Computed values

- amorphous SiO2 with 4.1×10¹⁴ OH/cm², reaction Ru(PhEt)(Et-chd) → Ru(PhEt)* + Et-chd (Ru(PhEt)(Et-chd) = (1-ethyl-1,4-cyclohexadiene)(ethylbenzene)ruthenium) at a full inhibitor layer of butylphosphonic acid (bound by BuPO3H2 + OH* → PC4H10O3* + H2O; 3.4 per nm²), less one molecule per cell,, 1.45 nm² surface unit cell, gas-phase pressure of 10 Pa: transition-state theory on HSE06-D3(BJ)//r2SCAN+rVV10 (remark: not checked against measurements; from a constrained structure, not a true saddle; one patch of a glass that a learned potential made; the constraint may raise the top; the separated products may be too high; the slab has a lower form; the true top may be higher; with estimated vibrations) base-10 logarithm of the per-site net rate in s⁻¹ at 150 °C, assuming no competing reactions -27.9, base-10 logarithm of the per-site net rate in s⁻¹ at 250 °C, assuming no competing reactions -23.0, base-10 logarithm of the per-site net rate in s⁻¹ at 350 °C, assuming no competing reactions -19.6
- pristine W(110), reaction [C5H7O2]* + MoCp2H2 → H* + [C5H7O2]MoH(C5H5)2* (MoCp2H2 = bis(cyclopentadienyl)dihydridomolybdenum) at a full inhibitor layer of acetylacetone (enol) (bound by Hacac → C5H7O2* + ½ H2; 2.7 per nm²), 1.48 nm² surface unit cell, gas-phase pressure of 10 Pa: transition-state theory on r2SCAN+rVV10 (remark: not checked against measurements; from a constrained structure, not a true saddle; the final products' energy is unknown; with estimated vibrations) base-10 logarithm of the per-site net rate in s⁻¹ at 150 °C, assuming no competing reactions -61.7, base-10 logarithm of the per-site net rate in s⁻¹ at 250 °C, assuming no competing reactions -50.1, base-10 logarithm of the per-site net rate in s⁻¹ at 350 °C, assuming no competing reactions -42.2
- amorphous Al2O3 with 7.2 OH per nm², reaction SiPh(OMe)3 → SiPh(OMe)2* + OMe* (SiPh(OMe)3 = trimethoxy(phenyl)silane), 2.22 nm² cell, gas at 10 Pa: transition-state theory on r2SCAN+rVV10 (remark: this method missed its lab check on sticking probabilities; a product has no bond to the surface, and might desorb; one patch of a glass that a learned potential made; the product can fall back, so it assumes a further step that takes 1 s; the slab has a lower form; with estimated vibrations) base-10 logarithm of the per-site net rate in s⁻¹ at 150 °C, assuming no competing reactions -5.4, base-10 logarithm of the per-site net rate in s⁻¹ at 250 °C, assuming no competing reactions -6.3, base-10 logarithm of the per-site net rate in s⁻¹ at 350 °C, assuming no competing reactions -8.0, base-10 logarithm of the per-site net rate in s⁻¹ at 450 °C, assuming no competing reactions -9.2
- β-Si3N4(0001) surface terminated with 6.0 OH nm⁻² and 6.0 NH nm⁻², reaction O-H* + Ru(dmpd)2 → O-Ru(dmpd)* + Hdmpd (Ru(dmpd)2 = bis(2,4-dimethylpentadienyl)ruthenium), 1.50 nm² surface unit cell, gas-phase pressure of 10 Pa: transition-state theory on ωB97M-V//r2SCAN+rVV10 (remark: r2SCAN+rVV10 missed its lab check on sticking probabilities; a lower path may exist; the saddle may be that of another motion; the slab has a lower form) base-10 logarithm of the per-site net rate in s⁻¹ at 150 °C, assuming no competing reactions -4.6, base-10 logarithm of the per-site net rate in s⁻¹ at 250 °C, assuming no competing reactions -3.6, base-10 logarithm of the per-site net rate in s⁻¹ at 350 °C, assuming no competing reactions -3.1, base-10 logarithm of the per-site net rate in s⁻¹ at 450 °C, assuming no competing reactions -2.8
- pristine Mo(110), reaction MeSH → CH3S* + H* (by C-H scission; MeSH = methanethiol), 1.12 nm² surface unit cell, gas-phase pressure of 10 Pa: transition-state theory on optB88-vdW//r2SCAN+rVV10 (remark: r2SCAN+rVV10 missed its lab check on sticking probabilities; assumes that the H is carried off; with estimated vibrations) base-10 logarithm of the per-site net rate in s⁻¹ at 150 °C, assuming no competing reactions 4.4, base-10 logarithm of the per-site net rate in s⁻¹ at 250 °C, assuming no competing reactions 4.5, base-10 logarithm of the per-site net rate in s⁻¹ at 350 °C, assuming no competing reactions 4.5, base-10 logarithm of the per-site net rate in s⁻¹ at 450 °C, assuming no competing reactions 4.4
- bare (100) face of TiN, reaction MoCl5 → MoCl4* + Cl* at a full inhibitor layer of thiophene (bound by thiophene → C4H3S* + ½ H2; 3.9 per nm²), 1.78 nm² surface unit cell, gas-phase pressure of 10 Pa: transition-state theory on r2SCAN+rVV10 (remark: not checked against measurements; no saddle was found; the product can fall back, so it assumes a further step that takes 1 s; the products lie above the transition state; with estimated vibrations) base-10 logarithm of the per-site net rate in s⁻¹ at 250 °C, assuming no competing reactions -9.6, base-10 logarithm of the per-site net rate in s⁻¹ at 400 °C, assuming no competing reactions -7.4, base-10 logarithm of the per-site net rate in s⁻¹ at 550 °C, assuming no competing reactions -6.1
- bare Ru(0001), reaction [C6H5N]H* + HfCp(NMe2)3 → [C6H5N]Hf(C5H5)(NMe2)2* + HNMe2 (HfCp(NMe2)3 = (cyclopentadienyl)tris(dimethylamido)hafnium) at a full inhibitor layer of aniline (bound by aniline → C6H6N* + ½ H2; 1.9 per nm²), 1.57 nm² cell, gas at 10 Pa: transition-state theory on rev-vdW-DF2//r2SCAN+rVV10 (remark: not checked against measurements; with estimated vibrations) base-10 logarithm of the per-site net rate in s⁻¹ at 150 °C, assuming no competing reactions -3.8, base-10 logarithm of the per-site net rate in s⁻¹ at 250 °C, assuming no competing reactions -4.4, base-10 logarithm of the per-site net rate in s⁻¹ at 350 °C, assuming no competing reactions -4.8
- amorphous HfO2 with 6.7×10¹⁴ OH/cm², reaction aniline → aniline* (which only swaps a proton with the surface), 1.19 nm² surface unit cell, gas-phase pressure of 10 Pa: transition-state theory on r2SCAN+rVV10 (remark: this method missed its lab check on sticking probabilities; one patch of a glass that a learned potential made; other bonds change too; the product can fall back, so it assumes a further step that takes 1 s; the saddle may be that of another motion; the step only swaps a proton, and leaves the molecule whole; with estimated vibrations) base-10 logarithm of the per-site net rate in s⁻¹ at 150 °C, assuming no competing reactions -0.1, base-10 logarithm of the per-site net rate in s⁻¹ at 250 °C, assuming no competing reactions -1.1, base-10 logarithm of the per-site net rate in s⁻¹ at 350 °C, assuming no competing reactions -3.2, base-10 logarithm of the per-site net rate in s⁻¹ at 450 °C, assuming no competing reactions -4.7